ωB97M-V/C-PCM//B3LYP-D4 gives the Si–C bond-breaking reaction of Si(OH)2F-CH2SiH3 (a cluster modeling SiC or SiCO) with NH2O⁻ in water (3 extra explicit H2O, [etchant] = 1 M, associative pathway) (remark: this method missed its lab check) a free energy of the product complex with respect to the isolated reactants at 25 °C of -108.3 kJ mol⁻¹.
ωB97M-V/SMD//B3LYP-D4 predicts that the aqueous cleavage of the Ga-O bond of [Ga(OH)3-OSi(OH)3]⁻ (a cluster model of a silicate of Ga) by F⁻ (microsolvated by 3 extra waters, 1 mol/L etchant, metal binds the entering ligand first) (remark: this method missed its lab check; continuum solvation is poor at so high a charge; includes the metal's uptake of water; the metal may hold too few waters; forms with a further bridge, which can be much lower, were left out) has a free energy of the product complex with respect to the isolated reactants at 25 °C of 40.0 kJ mol⁻¹.
r2SCAN-D4/SMD//B3LYP-D4 predicts that aqueous-phase scission of the tin–oxygen bond in Sn(OH)3-OSn(OH)3 (a molecular model for SnO2) by the HF2⁻ ion (microsolvated by 4 extra waters, 1 mol/L etchant, metal binds the entering ligand first) (remark: this method missed its lab check; includes the metal's uptake of water; the metal may hold too few waters; forms with a further bridge, which can be much lower, were left out) has a free energy of the product complex with respect to the isolated reactants at 25 °C of -154.6 kJ mol⁻¹.
ωB97M-V/SMD//B3LYP-D4 gives the HF-assisted hydrolysis of the Si–F bond in Si(OH)2F-F in aqueous solution (3 extra explicit H2O, [etchant] = 1 M, associative pathway) (remark: this method missed its lab check) a free energy of the product complex with respect to the isolated reactants at 25 °C of 33.4 kJ mol⁻¹.
ωB97M-V/SMD//B3LYP-D4 predicts that the aqueous cleavage of the Si-As bond of SiH2(OH)-AsH2 (a cluster model of arsenic-doped silicon) by water (helped by NH3) (3 further explicit waters, etchant at 1 mol/L, associative path) (remark: this method missed its lab check) has a free energy of the product complex with respect to the isolated reactants at 25 °C of -43.7 kJ mol⁻¹.
ωB97M-V/C-PCM//B3LYP-D4 gives the aqueous cleavage of the Si-O bond of SiF3-OSiH3 (a cluster model of SiO2) by water (no further explicit waters, etchant at 1 mol/L, associative path) (remark: this method missed its lab check) a free energy of the product complex with respect to the isolated reactants at 25 °C of 20.7 kJ mol⁻¹.
LC-ωPBE-D3(BJ)/SMD//B3LYP-D4 gives F⁻-induced Si–Si bond scission in the silicon model cluster Si(SiH3)(OH)2–SiH3 in water (1 extra explicit H2O, etchant concentration 1 mol/L, stepwise via adduct) (remark: this method missed its lab check; with so few waters the separated reactants lie too high, so the etchant seems too reactive) a free energy of the product complex with respect to the isolated reactants at 25 °C of -98.0 kJ mol⁻¹.
LC-ωPBE-D3(BJ)/SMD//B3LYP-D4 gives Si-Si scission by OH⁻(aq) (Si model cluster: Si(OH)3-SiH2F) (3 extra explicit H2O, [etchant] = 1 M, associative pathway) (remark: this method missed its lab check) a free energy of the product complex with respect to the isolated reactants at 25 °C of -123.4 kJ mol⁻¹.